Calculated properties

crystal, symmetry, method, result
RhAuZn₆, Fmmm, r²SCAN, interband contribution to ε2 at 0.5 eV 80; interband contribution to ε2 at 0.75 eV 50; interband contribution to ε2 at 1 eV 40; interband contribution to ε2 at 1.25 eV 34; interband contribution to ε2 at 1.5 eV 25; interband contribution to ε2 at 2 eV 19
SrZrO₃ (strontium zirconium oxide), C2/m, HSE06, calculated direct band gap 5.35 eV; calculated electronic band gap Eg with SOC included 5.30 eV
LaAuAl₄Ge₂, R3̄m, r²SCAN, real part of the dielectric constant at a wavelength of 633 nm 13; imaginary part of the relative permittivity at 633 nm 19
KNaSO4, P3m1, r²SCAN shifted to the HSE06 gap, direct absorption onset at α = 1 μm⁻¹ 8.30 eV; calculated absorption edge offset above Eg 1.22 eV; direct absorption onset at α = 10 μm⁻¹ 9.44 eV; direct-transition absorption coefficient α(589 nm) 0.00 per μm; limiting efficiency of a 0.5-micrometre-thick solar cell based on the direct absorption spectrum 0.0 %
CuSO4, P-42c, HSE06, calculated direct band gap 3.37 eV
YPt₇Si₂, I4/mmm, r²SCAN, incompressibility 209 GPa
C₁₀H₁₂O₄, P2₁/c, r²SCAN+rVV10, formation energy relative to the convex hull 193 meV per atom; cohesion energy 4.83 eV per atom; density 1.50 g/cm³
LiPtInO₄, Imma, r²SCAN + SOC, r²SCAN energy gap with spin-orbit interaction 2.05 eV
PbBiF₅, P1, r²SCAN shifted to the HSE06 gap + SOC, direct absorption onset at α = 1 μm⁻¹ 5.01 eV; calculated absorption edge offset above Eg 0.18 eV; direct absorption onset at α = 10 μm⁻¹ 5.71 eV; direct-transition absorption coefficient α(589 nm) 0.00 per μm; limiting efficiency of a 0.5-micrometre-thick solar cell based on the direct absorption spectrum 0.0 %
Cu2MgSiS4, Pmn21, r²SCAN, Vzz(Cu) -1.44 ×10²¹ V/m²; asymmetry parameter of the electric field gradient at Cu 1; Cu quadrupolar coupling magnitude 7.66 MHz; highest Cu NQR frequency 4.42 MHz; Vzz(Mg) 0.52 ×10²¹ V/m²; asymmetry parameter of the electric field gradient at Mg 0.47
Pd₆SnTeS, I4mm, r²SCAN, atomic volume 17.6 Å³/atom
K₃Ce₂ZrSe₆, C2/m, r²SCAN+rVV10, formation energy relative to the convex hull 36 meV per atom; cohesion energy 4.65 eV per atom; density 4.54 g/cm³
Mg₆Pt₅Cu, P2/m, r²SCAN, interband contribution to ε2 at 3 eV 8.8; interband contribution to ε2 at 5 eV 4.8
Sr₃CoRu₂O₉, P3̄m1, r²SCAN+U, "hole effective mass in the ab plane 3.2 m0; c-axis hole mass mh,c 3.9 m0"
TiMo₅Si₂, P4̄m2, r²SCAN, ρλ figure of merit along the worst transport axis 16.0 ×10⁻¹⁶ Ω m²
Tl₂MoO₄ (thallium(I) molybdate), C2, r²SCAN, Vzz(Mo) 3.75 ×10²¹ V/m²; asymmetry parameter of the electric field gradient at Mo 0.50; Mo quadrupolar coupling magnitude 2.00 MHz; highest Mo NQR frequency 0.573 MHz
K₃Si(NO₃)F₆, P6₃/mmc, HSE06, calculated direct band gap 5.58 eV; calculated electronic band gap Eg with SOC included 5.58 eV
Y₄Cu₂AuZn, R3̄m, r²SCAN, ρλ figure of merit along the worst transport axis 15.5 ×10⁻¹⁶ Ω m²
AgCO2, P21/c, r²SCAN, B/G ratio 2.40; longitudinal speed of sound 3.92 km/s; speed of sound (transverse waves) 2.03 km/s; mean acoustic wave velocity 2.27 km/s; Debye temperature 294 K; amorphous limit of the lattice thermal conductivity 0.84 W/(m K)
BiRuO4, Cmcm, r²SCAN, elastic tensor component C11 364 GPa; elastic tensor component C12 76.1 GPa; elastic tensor component C13 129 GPa; elastic tensor component C22 192 GPa; elastic tensor component C23 55.8 GPa; elastic tensor component C33 219 GPa
Cs₂LiAsO₄, Cmc2₁, r²SCAN shifted to the HSE06 gap, direct absorption onset at α = 1 μm⁻¹ 6.50 eV; calculated absorption edge offset above Eg 0.68 eV; direct absorption onset at α = 10 μm⁻¹ 7.05 eV; direct-transition absorption coefficient α(589 nm) 0.00 per μm; limiting efficiency of a 0.5-micrometre-thick solar cell based on the direct absorption spectrum 0.0 %
La₂PtP₂, P6₃/mmc, r²SCAN, elastic tensor component C11 161 GPa; elastic tensor component C12 81.1 GPa; elastic tensor component C13 70.9 GPa; elastic tensor component C33 144 GPa; elastic tensor component C44 52.3 GPa
ScZr₂Rh₅, Pbam, r²SCAN, Vzz(Sc) 1.27 ×10²¹ V/m²; asymmetry parameter of the electric field gradient at Sc 0.93; Sc quadrupolar coupling magnitude 6.76 MHz; highest Sc NQR frequency 1.31 MHz; Vzz(Zr) -1.02 ×10²¹ V/m²; asymmetry parameter of the electric field gradient at Zr 0.11
K₅H₄Cl, R3̄m, r²SCAN, in-plane electron effective mass m*ab 0.56 m0; me*[001] 1.6 m0